Simulation summary

PBE+SOC run on BrClCu₂ [P-4m2] finished: ΔH_mix relative to CuCl (F-43m) and CuBr (F-43m) = 4.003 meV per atom